formula & space group & case & theory & result \\
\hline
Ba3Zn7O10 & Pnnm & - & r²SCAN & magnetic moment per atom 0.00 μ_B/atom \\
Be6B2S & Immm & (011) slab & r²SCAN & E_vac − E_F 4.42 eV \\
RbBiF4 & Pnma & - & r²SCAN & r2SCAN-calculated ε_inf 2.78 \\
La3Bi3O11 & Pn-3 & - & r²SCAN & magnetic moment per atom 0.00 μ_B/atom \\
LiBe2GaSe4 & I-4 & - & a fit to the RPA's screening (on r²SCAN's bands) & inverse screening radius 1.22 Å⁻¹ \\
GaGe6As & I-42m & - & r²SCAN & mass density 5.23 g/cc; decomposition energy (negative if stable) 87 meV atom⁻¹; atomization energy per atom 3.65 eV atom⁻¹ \\
Na4Cu2GeSbS2 & I4/mmm & - & vdW-DF3-opt2 & E_f -0.35 eV atom⁻¹ \\
BaCa2 & I4/mmm & - & r²SCAN & max. atomic moment 0.09 μB; saturation magnetic polarisation J_s 0.00 T; magnitude of the spin polarisation P at the Fermi energy 0.00 %; energy advantage of parallel spin alignment over the best alternative arrangement -13 meV per magnetic atom \\
Ba2TiTaO6 & Fm-3m & - & r²SCAN & shear modulus G 105 GPa; E 263 GPa \\
InGa3N4 & P63mc & - & PBEsol, with HSE06's band energies & n-type weighted mobility μ_n(m_d*/m_0)^(3/2) 130 cm² V⁻¹ s⁻¹; electron mobility along [001] (tetragonal) or [0001] (trigonal or hexagonal) 1700 cm² V⁻¹ s⁻¹ \\
La2Nb12W3O37 & C2/m & - & GGA-PBEsol & mass density 5.78 g/cc; decomposition energy (negative if stable) 50 meV atom⁻¹; DOS at E_F 0.35 per eV per atom \\
Se5S & P2/c & temperature: 600, bands: hse06, carriers: electrons, doping: 19 & perturbation theory (r²SCAN) & high-frequency dielectric constant used as input to AMSET 8.4 \\
BaLu2MnO5 & Pnma & (211) slab & r²SCAN+U & surface energy 1.23 J/m^2 \\
BiScO4 & Cmmm & - & r²SCAN & E_f -2.14 eV atom⁻¹ \\
GaF3 & R-3c & temperature: 300 & Boltzmann equation in PBEsol & PBEsol-BTE ⟨κ_lat⟩ at 300 K 8.89 W/m·K; lattice thermal conductivity along the least conductive direction at 300 K (BTE, PBEsol) 7.62 W/m·K; lattice thermal conductivity anisotropy κ_max/κ_min at 300 K (PBEsol, BTE) 1.50; average phonon linewidth-to-frequency ratio at 300 K from the Boltzmann transport equation with PBEsol 2.34 %; fraction of lattice thermal conductivity due to wave-like tunneling at 300 K from the Boltzmann transport equation with PBEsol 4.87 % \\
Ba2GaN2 & I4/mmm & - & r²SCAN & principal EFG component V_zz at Ga -22.17 10²¹ V/m²; gallium quadrupole asymmetry parameter 0.00; pure quadrupole resonance frequency of ⁶⁹Ga 45.83 MHz; nuclear quadrupole coupling constant (NQCC) of gallium-69 91.67 MHz \\
Be3PtTe4 & P42/mmc & - & r²SCAN+rVV10 & E_f -0.39 eV atom⁻¹ \\
Sr6Sn2NH & Fm-3m & temperature: 600, bands: hse06, carriers: holes, doping: 19 & perturbation theory (r²SCAN) & high-frequency dielectric constant used as input to AMSET 14.6 \\
Hf2Ru4CdTe & I41/amd & - & GGA-PBEsol & mass density 12.91 g/cc; decomposition energy (negative if stable) 133 meV atom⁻¹; DOS at E_F 0.10 per eV per atom \\
BaMg2Bi2 & P-3m1 & temperature: 300 & r²SCAN+rVV10 & highest principal lattice thermal conductivity (LTC) at 300 K from an r2SCAN phonon BTE calculation 7.39 W/m·K; isotopically pure average lattice thermal conductivity at 300 K (r2SCAN, BTE) 7.26 W/m·K; four-phonon (4ph) share of scattering among the phonons responsible for heat transport at 300 K from the Peierls–Boltzmann equation in r2SCAN 20.0 %; phonon mean-free-path at a normalised accumulated thermal conductivity of 0.5 at 300 K (Peierls–Boltzmann equation, r²SCAN) 45.9 nm; lattice thermal conductivity along the a axis at 300 K from the Boltzmann transport equation with r2SCAN 7.39 W/m·K; lattice thermal conductivity along the b axis at 300 K (BTE, r2SCAN) 7.39 W/m·K \\
Fe2CrTi2O8 & Pc & - & r²SCAN+U & volume 10.3 A^3/atom \\
CaCoB4 & Cmmm & - & DFT-LDA & incompressibility 206 GPa \\
BiBO3 & Cc & - & HSE & calculated bandgap 4.58 eV \\
CrRh3O6 & Pc & - & Boltzmann equation in r²SCAN & r2SCAN BTE coherent share of κ_lat at 300 K 0.00 %; average phonon broadening relative to mode frequency at 300 K from the BTE with the r2SCAN functional 0.40 % \\
NaWN2 & P63/mmc & - & rev-vdW-DF2 & magnetic moment per atom 0.00 μ_B/atom \\
RbBeP & Pnma & temperature: 300 & r²SCAN+rVV10 & highest principal lattice thermal conductivity (LTC) at 300 K from an r2SCAN phonon BTE calculation 9.55 W/m·K; isotopically pure average lattice thermal conductivity at 300 K (r2SCAN, BTE) 3.87 W/m·K; four-phonon (4ph) share of scattering among the phonons responsible for heat transport at 300 K from the Peierls–Boltzmann equation in r2SCAN 17.0 %; phonon mean-free-path at a normalised accumulated thermal conductivity of 0.5 at 300 K (Peierls–Boltzmann equation, r²SCAN) 10.1 nm; lattice thermal conductivity along the a axis at 300 K from the Boltzmann transport equation with r2SCAN 0.99 W/m·K; lattice thermal conductivity along the b axis at 300 K (BTE, r2SCAN) 9.55 W/m·K \\
Sc4TiB4N3 & P-3m1 & - & r²SCAN & mass density 4.20 g/cc; decomposition energy (negative if stable) 40 meV atom⁻¹; atomization energy per atom 6.54 eV atom⁻¹; DOS at E_F 0.17 per eV per atom \\
Y3SnSe2 & P-3m1 & - & r²SCAN, from the optical spectrum & free-carrier plasma energy 3.34 eV \\
γ-GeTe & Pnma & (101) slab & r²SCAN+rVV10 & surface energy 0.39 J/m^2 \\
NaTaS2 & P-6m2 & - & r²SCAN & magnetic moment per atom 0.00 μ_B/atom \\
CaIn5Pb2 & P4/mmm & (113) slab & GGA-PBEsol & surface energy 0.50 J/m^2 \\
Li2Ca8O9 & R-3m & temperature: 300, grain: 20 & r²SCAN & lattice thermal conductivity κ_L in the c direction at 300 K from the phonon BTE with the r2SCAN functional 10.62 W/m·K \\